Computed values

VMgI₃Br (space group No. 12) by rVV10 => Poisson's ratio (Hill average) 0.277
CuAl₂Mo (space group No. 47) by DFT (PBEsol) => Poisson's ratio (Hill average) 0.324, longitudinal speed of sound in a polycrystal 6.105 km/s, transverse speed of sound in a polycrystal 3.114 km/s, elastic Debye temperature 431.4 K
aluminum phosphate (AlPO₄) (space group No. 82) by DFT (PBEsol) (remark: doubtful: two programs disagree under PBEsol) => Poisson's ratio (Hill average) 0.088 [lab value: AlPO4 (α-quartz type, P3121): Poisson's ratio = 0.09 (298 K, Hill average from single-crystal constants, ultrasonic pulse)]
NbZrBa₂O₆ (space group No. 225) by DFT (PBEsol) => Poisson's ratio (Hill average) 0.273, longitudinal speed of sound in a polycrystal 6.761 km/s, transverse speed of sound in a polycrystal 3.776 km/s, elastic Debye temperature 518.0 K
FeMoHf₂ (space group No. 225) by HSE06 hybrid DFT => Poisson's ratio (Hill average) 0.327, longitudinal speed of sound in a polycrystal 4.461 km/s, transverse speed of sound in a polycrystal 2.260 km/s, elastic Debye temperature 294.7 K
V6IrNi (space group Pm-3) by HSE06 hybrid DFT => Poisson's ratio (Hill average) 0.294, longitudinal speed of sound in a polycrystal 6.688 km/s, transverse speed of sound in a polycrystal 3.615 km/s, elastic Debye temperature 513.6 K
Pt₆Mg₂B (space group No. 225) by DFT (PBEsol) => Poisson's ratio (Hill average) 0.361, longitudinal speed of sound in a polycrystal 4.331 km/s, transverse speed of sound in a polycrystal 2.018 km/s, elastic Debye temperature 277.6 K
InHf₃ (space group No. 223) by r2SCAN meta-GGA => Poisson's ratio (Hill average) 0.266, longitudinal speed of sound in a polycrystal 3.963 km/s, transverse speed of sound in a polycrystal 2.237 km/s, elastic Debye temperature 266.1 K
Hf2PtNi (space group Amm2) by DFT (PBEsol) => Poisson's ratio (Hill average) 0.369, longitudinal speed of sound in a polycrystal 4.085 km/s, transverse speed of sound in a polycrystal 1.860 km/s, elastic Debye temperature 242.0 K
MgHfIrRh (space group F-43m) by HISS => Poisson's ratio (Hill average) 0.270, longitudinal speed of sound in a polycrystal 5.083 km/s, transverse speed of sound in a polycrystal 2.854 km/s, elastic Debye temperature 377.5 K
CoIrW₂ (space group No. 47) by DFT (PBEsol) => Poisson's ratio (Hill average) 0.308, longitudinal speed of sound in a polycrystal 5.343 km/s, transverse speed of sound in a polycrystal 2.817 km/s, elastic Debye temperature 390.7 K
Zn₂Ni₂CoFe₃N₂ (space group No. 69) by DFT (PBEsol) => Poisson's ratio (Hill average) 0.294, longitudinal speed of sound in a polycrystal 6.110 km/s, transverse speed of sound in a polycrystal 3.298 km/s, elastic Debye temperature 504.6 K
zinc-blende SiGe (space group No. 216) by DFT-LDA => Poisson's ratio (Hill average) 0.220, Vickers hardness (empirical estimate) 8.758 GPa, longitudinal speed of sound in a polycrystal 6.387 km/s, transverse speed of sound in a polycrystal 3.826 km/s, elastic Debye temperature 456.0 K
VCu₃S₄ (space group No. 215) by DFT (PBEsol) => Poisson's ratio (Hill average) 0.408, longitudinal speed of sound in a polycrystal 5.213 km/s, transverse speed of sound in a polycrystal 2.052 km/s, elastic Debye temperature 267.7 K
RuNbP (space group No. 216) by DFT (PBEsol) => Poisson's ratio (Hill average) 0.347, longitudinal speed of sound in a polycrystal 6.398 km/s, transverse speed of sound in a polycrystal 3.096 km/s, elastic Debye temperature 410.0 K
PdRhLa₂ (space group No. 38) by DFT (PBEsol) => Poisson's ratio (Hill average) 0.391, longitudinal speed of sound in a polycrystal 3.541 km/s, transverse speed of sound in a polycrystal 1.497 km/s, elastic Debye temperature 175.9 K
MgTe (space group F-43m) by DFT (PBEsol) => Poisson's ratio (Hill average) 0.355, longitudinal speed of sound in a polycrystal 3.705 km/s, transverse speed of sound in a polycrystal 1.759 km/s, elastic Debye temperature 183.0 K
rock-salt barium telluride by DFT (PBEsol) => Poisson's ratio (Hill average) 0.266, longitudinal speed of sound in a polycrystal 3.268 km/s, transverse speed of sound in a polycrystal 1.846 km/s, elastic Debye temperature 175.8 K
CaHe₂HfF₆ (space group No. 225) by DFT (PBEsol) => Poisson's ratio (Hill average) 0.319, longitudinal speed of sound in a polycrystal 5.026 km/s, transverse speed of sound in a polycrystal 2.591 km/s, elastic Debye temperature 347.3 K
CuPt₂Ni (space group No. 47) by DFT (PBEsol) => Poisson's ratio (Hill average) 0.341, longitudinal speed of sound in a polycrystal 4.659 km/s, transverse speed of sound in a polycrystal 2.288 km/s, elastic Debye temperature 324.9 K
WRuRhPt (space group Pmmm) by DFT (PBEsol) => Poisson's ratio (Hill average) 0.268, longitudinal speed of sound in a polycrystal 5.790 km/s, transverse speed of sound in a polycrystal 3.262 km/s, elastic Debye temperature 445.9 K
pyrite-type MgSe₂ by PET-OMAD-S (machine-learned potential) => Poisson's ratio (Hill average) 0.272, longitudinal speed of sound in a polycrystal 4.372 km/s, transverse speed of sound in a polycrystal 2.447 km/s, elastic Debye temperature 289.2 K
gallium niobate (GaNbO₄) (space group No. 216) by BLYP => Poisson's ratio (Hill average) 0.404, longitudinal speed of sound in a polycrystal 6.579 km/s, transverse speed of sound in a polycrystal 2.635 km/s, elastic Debye temperature 299.0 K
Ir₇Ru (space group No. 225) by BLYP => Poisson's ratio (Hill average) 0.242, longitudinal speed of sound in a polycrystal 5.199 km/s, transverse speed of sound in a polycrystal 3.032 km/s, elastic Debye temperature 403.9 K